- atomic P adlayer on Al/Ru-terminated RuAl(110), 1.01 nm² cell: RPBE//rev-vdW-DF2 (remark: not checked against measurements; at best metastable in rev-vdW-DF2; a forced packing, past saturation) average formation energy per adsorbate at a coverage of 17.8 nm⁻², relative to gas-phase PH3 and H2 -0.26 eV
- adlayer of iPr-amd on Al-terminated NiAl(100), 1.49 nm² cell, iPr-amd: N,N'-diisopropylacetamidinate: RPBE//rev-vdW-DF2 (remark: not checked against measurements) average formation energy ΔE_form per adsorbed species at 0.7 adsorbates/nm², with gaseous CH4, NH3 and H2 as references 7.10 eV, average formation energy ΔE_form per adsorbed species at 1.3 adsorbates/nm², with gaseous CH4, NH3 and H2 as references 7.29 eV, average formation energy ΔE_form per adsorbed species at 2.0 adsorbates/nm², with gaseous CH4, NH3 and H2 as references 8.04 eV